Nd-doped, O-deficient anatase TiO2 (2 Nd_Ti + 1 V_O in 16 f.u.) (minimum-energy configuration among those sampled, fully optimized, Pm symmetry, axes as in undistorted anatase, ordered a ≤ b) was studied in DFT (LDA) (remark: not checked against measurements; the anatase cell is partly reconstructed; an anion lies between two sites, so this means little; functionals give different space groups; the cell is polar, so this may be a frozen ferroelectric's response; includes local shifts around the defects), where its ionic polarization from formal charges equals 16.3 μC/cm².